Crystal	Symmetry	System	Theory	Result
ordered Ba<sub>0.5</sub>Ca<sub>0.5</sub>ZnSn	P-3m1	-	PBEsol	DOS within ~0.2 eV of E<sub>F</sub> 0.215 states/eV per atom; G<sub>H</sub> 30.33 GPa; isotropic Young's modulus in the Voigt–Reuss–Hill (VRH) scheme 73.69 GPa; C<sub>11</sub> 106.2 GPa; C<sub>12</sub> 23.17 GPa; C<sub>13</sub> 29.00 GPa
Ga<sub>5</sub>Co<sub>2</sub>La	Immm	(010) surface, 6.8 Å film	HSE06	DOS within ~0.2 eV of E<sub>F</sub> 0.298 states/eV per atom